Simulation summary

According to r2SCAN+rVV10, triclinic C17H17N3O2 in P-1 has an average atomic basin volume of carbon from Bader analysis of 10.2 Å3, an average atomic basin volume of hydrogen from Bader analysis of 6.3 Å3, an average atomic basin volume of oxygen from Bader analysis of 16.2 Å3 and an average atomic basin volume of nitrogen from Bader analysis of 11.3 Å3.
According to r2SCAN+rVV10, cubic Pd3VSe4 in P-43m has an imaginary part of the dielectric constant due to interband transitions at 0.5 eV of 32, an imaginary part of the dielectric constant due to interband transitions at 0.75 eV of 14, an imaginary part of the dielectric constant due to interband transitions at 1 eV of 7.1, an imaginary part of the dielectric constant due to interband transitions at 1.25 eV of 7.3, an imaginary part of the dielectric constant due to interband transitions at 1.5 eV of 19 and an imaginary part of the dielectric constant due to interband transitions at 2 eV of 9.2.
At the r2SCAN meta-GGA level, orthorhombic CaScGe2 in Amm2 shows an elastic stiffness C44 of 42.1 GPa, an elastic stiffness C55 of 36.7 GPa and an elastic stiffness C66 of 71.1 GPa.
According to r2SCAN meta-GGA, monoclinic KCu2(SeO4)2(OH)2 in C2/m has a ΔE to next VB (same spin) of 0.72 eV.
At the r2SCAN meta-GGA level, tetragonal RbNa3SnO4 in I4_1/a shows an E_above_hull of 8 meV/atom, a cohesive energy (E_coh) of 3.77 eV/atom, a theoretical density of 3.66 g/cc and a ΔEf with SOC of -1.699 eV/atom.
At the r2SCAN meta-GGA level, orthorhombic Sr3V2H2O5 in Immm shows a shear modulus μ of 82.5 GPa, a tensile modulus of 203 GPa, a Poisson's ratio σ of 0.23, a theoretical density of 5.04 g/cc, a bulk modulus of elasticity of 122 GPa and a universal anisotropy index A^U of 0.21.
At the HSE06 hybrid DFT level, trigonal Ra3P6O6N8 in P-3 shows a calculated Eg (direct) of 5.88 eV, a calculated electronic band gap Eg with SOC included of 5.88 eV and a calculated smallest direct gap including spin–orbit coupling (SOC) of 5.88 eV.
At the r2SCAN meta-GGA level, trigonal CsTlZrF6 in P312 shows an electron eff. mass (ab plane) of 3.7 m0 and a conduction-band effective mass along c of 0.62 m0.
At the r2SCAN meta-GGA level, monoclinic Pd6PtIn in C2/m shows an E_f of -0.26 eV/atom.
According to r2SCAN meta-GGA, yavapaiite-type BaTi(PO4)2 has a me*[010] of 1.1 m0, an effective electron mass at 6° to the c direction of 23 m0 and an electron effective mass m* along a direction tilted 6° from the reciprocal axis a* of 35 m0.
According to r2SCAN shifted to the HSE06 gap, monoclinic Zn2Ge2As3P in C2 has a calculated absorption threshold measured from the band-gap energy of 0.11 eV, a lowest photon energy with direct absorption coefficient α_dir ≥ 10 μm⁻¹ of 2.28 eV, a direct absorption coefficient at 589 nm of 5.7 per μm and an ideal PCE at 0.5 μm absorber thickness (direct transitions only) of 29.3 %.
At the r2SCAN meta-GGA level, hexagonal Tl2ZrSi3O9 in P6_3/m shows a mean Bader charge on thallium atoms of 0.83 e, a mean Bader charge on zirconium atoms of 2.79 e, a mean Bader charge on silicon atoms of 3.33 e and a mean Bader charge on oxygen atoms of -1.60 e.
According to r2SCAN+U, triclinic CuCd2V2O8 in P-1 has an average atomic basin volume of copper from Bader analysis of 11.9 Å3, an average atomic basin volume of cadmium from Bader analysis of 14.6 Å3, an average atomic basin volume of vanadium from Bader analysis of 7.2 Å3 and an average atomic basin volume of oxygen from Bader analysis of 14.3 Å3.
According to r2SCAN meta-GGA, Mg4NiPt3 in I4/mmm has a zz component of the Mg electric-field-gradient tensor in its principal axis system of -0.29 ×10²¹ V/m², an EFG asymmetry (Mg) of 0.55, a magnitude of e²qQ/h at the Mg site of 1.38 MHz, a frequency of the uppermost Mg NQR line of 0.393 MHz, a zz component of the Ni electric-field-gradient tensor in its principal axis system of 0.58 ×10²¹ V/m² and an EFG asymmetry (Ni) of 0.00.
According to r2SCAN meta-GGA, orthorhombic Ca3Pd3Ga8 in Immm has a mean Bader charge on calcium atoms of 1.38 e, a mean Bader charge on palladium atoms of -0.80 e and a mean Bader charge on gallium atoms of -0.22 e.
According to r2SCAN+U, MgCoSiO4 in Pnma has a nearest-neighbour bond length d(Si–O) of 1.63 angstrom, a nearest-neighbour bond length d(Mg–O) of 2.04 angstrom and a nearest-neighbour bond length d(Co–O) of 2.10 angstrom.